Computed values

1. zinc-blende boron nitride, Co_B center, charge 0, spin 1, about Cs symmetry, nucleus: Co with 4 N at 1.77 to 1.79 Å, part of the defect and with the most spin: HSE06 (remark: transition-metal guests' couplings missed their lab check; the orbital term is left out, and may be large) isotropic HFC a_iso for cobalt-59 -90.2 MHz, ⁵⁹Co anisotropic HFCC T (A∥ = a_iso + 2T) 55.5 MHz
2. tetragonal SrTiO3 (space group I4/mcm), Co on Ti's site, charge +1, spin 1, about C1 symmetry, nucleus: Co with 6 O at 1.75 to 1.99 Å, part of the defect and with the most spin: DD-PBE0 on HSE06 geometries (remark: transition-metal guests' couplings missed their lab check; a lower, rearranged state exists; some of the distortion may be the host's own; the orbital term is left out, and may be large) isotropic HFC a_iso for cobalt-59 -92.6 MHz, ⁵⁹Co anisotropic HFCC T (A∥ = a_iso + 2T) 65.9 MHz
3. anatase (titanium dioxide), Co_Ti center, charge 0, spin 1/2, about C2v symmetry, nucleus: Co with 6 O at 1.77 to 1.92 Å, part of the defect and with the most spin: DD-PBE0 on HSE06 geometries (remark: transition-metal guests' couplings missed their lab check; a lower, rearranged state exists; the orbital term is left out, and may be large) isotropic HFC a_iso for cobalt-59 -119 MHz, ⁵⁹Co anisotropic HFCC T (A∥ = a_iso + 2T) -170 MHz
4. zinc-blende gallium arsenide, Co_Ga center, charge -1, spin 3/2, about Td symmetry, nucleus: Co with 4 As at 2.42 Å, part of the defect and with the most spin: DD-PBE0 on HSE06 geometries (remark: transition-metal guests' couplings missed their lab check; the orbital term is left out, and may be large) isotropic HFC a_iso for cobalt-59 -66.2 MHz, ⁵⁹Co anisotropic HFCC T (A∥ = a_iso + 2T) 0.00 MHz
5. monoclinic zirconia (space group P2_1/c), Co_Zr center, charge -1, spin 2, about C1 symmetry, nucleus: Co with 5 O at 1.89 to 2.30 Å, part of the defect and with the most spin: r2SCAN on HSE06 geometries (remark: transition-metal guests' couplings missed their lab check; the orbital term is left out, and may be large; in a test radical the isotropic part was over 25% off the all-electron value) isotropic HFC a_iso for cobalt-59 -136 MHz, ⁵⁹Co anisotropic HFCC T (A∥ = a_iso + 2T) 39.9 MHz
6. zinc-blende SiGe, Co_Si center, an ordered alloy, charge -2, spin 3/2, about Td symmetry, nucleus: Co with 4 Ge at 2.36 Å, part of the defect and with the most spin: DD-PBE0 on HSE06 geometries (remark: transition-metal guests' couplings missed their lab check; the orbital term is left out, and may be large) isotropic HFC a_iso for cobalt-59 -47.5 MHz, ⁵⁹Co anisotropic HFCC T (A∥ = a_iso + 2T) 0.00 MHz
7. germanium-I, Co_Ge center, at the measured lattice, charge -1, spin 1, about C3v symmetry, nucleus: Co with 4 Ge at 2.36 to 2.39 Å, part of the defect and with the most spin: r2SCAN on HSE06 geometries (remark: transition-metal guests' couplings missed their lab check; sensitive to the k-mesh; the orbital term is left out, and may be large; in a test radical the isotropic part was over 25% off the all-electron value) isotropic HFC a_iso for cobalt-59 -37.0 MHz, ⁵⁹Co anisotropic HFCC T (A∥ = a_iso + 2T) -22.7 MHz
8. diamond cubic silicon (space group Fd-3m), Co_i-In_Si complex, charge 0, spin 1, about C3v symmetry, nucleus: Co with 9 Si at 2.46 to 2.80 Å and 1 In at 2.57 Å, part of the defect and with the most spin: HSE06 (remark: transition-metal guests' couplings missed their lab check; the orbital term is left out, and may be large) isotropic HFC a_iso for cobalt-59 -128 MHz, ⁵⁹Co anisotropic HFCC T (A∥ = a_iso + 2T) 9.14 MHz